We ran r2SCAN-D4//ωB97X-D3(BJ) on gaseous Zr(CH2SiMe3)Cl3 (name: trichloro(trimethylsilylmethyl)zirconium) (remark: not checked against measurements) and found that its VIE is 9.25 eV, its adiabatic ionization energy (rearranged cation) is 8.65 eV, its EA_v is 0.56 eV, its AEA is 1.19 eV and its negative-ion vertical detachment energy is 1.75 eV.
When gaseous Zn(NHMe)2 (name: bis(methylamido)zinc) is calculated with ωB97M-V//ωB97X-D3(BJ) (remark: not checked against measurements), the VIE is 8.20 eV and the adiabatic ionization energy (AIE) is 7.93 eV.
We ran ωB97M-V//ωB97X-D3(BJ) on gaseous Al(C5Me5)Me2 (name: dimethyl(pentamethylcyclopentadienyl)aluminium) (remark: not checked against measurements) and found that its VIE is 7.30 eV and its adiabatic ionization energy (AIE) is 6.96 eV.
When gaseous PdBr2 (name: palladium dibromide) is calculated with PBE0-D3(BJ)//ωB97X-D3(BJ) (remark: not checked against measurements), the VIE is 9.56 eV, the adiabatic ionization energy (rearranged cation) is 9.24 eV, the EA_v is 2.88 eV, the AEA is 4.09 eV and the negative-ion vertical detachment energy is 4.10 eV.
We ran ωB97M-V//ωB97X-D3(BJ) on gaseous In(allyl)2 (name: bis(allyl)indium) (remark: not checked against measurements) and found that its VIE is 6.66 eV, its adiabatic ionization energy (AIE) is 5.97 eV, its EA_v is 1.42 eV, its AEA is 1.86 eV and its negative-ion vertical detachment energy is 2.10 eV.
We ran CCSD(T)//ωB97X-D3(BJ) on gaseous Al(OH)2 (name: dihydroxoaluminium) (remark: not checked against measurements) and found that its VIE is 8.16 eV, its EA_v is 1.18 eV, its AEA is 1.47 eV and its negative-ion vertical detachment energy is 1.81 eV.
We ran ωB97M-V//ωB97X-D3(BJ) on gaseous V(vinyl)Cl3 (name: trichloro(vinyl)vanadium) (remark: not checked against measurements; unsure, as CCSD(T) disagrees) and found that its VIE is 9.09 eV, its adiabatic ionization energy (rearranged cation) is 8.36 eV and its AEA is 3.64 eV.
We ran PBE0-D3(BJ)//ωB97X-D3(BJ) on gaseous GaBr3(NHMe2) (name: tribromo(dimethylamine)gallium) (remark: not checked against measurements) and found that its VIE is 9.51 eV, its adiabatic ionization energy (AIE) is 9.12 eV, its AEA is 0.94 eV and its negative-ion vertical detachment energy is 2.43 eV.
We ran B2GP-PLYP-D3(BJ)//ωB97X-D3(BJ) on gaseous Ni(MeCp)(allyl) (name: (allyl)(methylcyclopentadienyl)nickel) (remark: not checked against measurements; the double hybrid and the other functionals disagree; spin-contaminated) and found that its VIE is 7.74 eV and its negative-ion vertical detachment energy is 1.76 eV.
We ran B2GP-PLYP-D3(BJ)//ωB97X-D3(BJ) on gaseous Mo(O)H (name: hydridooxomolybdenum) (remark: not checked against measurements) and found that its VIE is 7.98 eV and its adiabatic ionization energy (AIE) is 7.78 eV.
When gaseous SiMe(OMe)3 (name: trimethoxy(methyl)silane) is calculated with r2SCAN-D4//ωB97X-D3(BJ) (remark: not checked against measurements), the VIE is 9.39 eV and the adiabatic ionization energy (AIE) is 8.94 eV.
We ran r2SCAN-D4//ωB97X-D3(BJ) on gaseous ScCl3 (name: scandium trichloride) (remark: not checked against measurements) and found that its VIE is 10.90 eV, its adiabatic ionization energy (AIE) is 10.65 eV, its EA_v is 1.61 eV, its AEA is 1.83 eV and its negative-ion vertical detachment energy is 2.09 eV.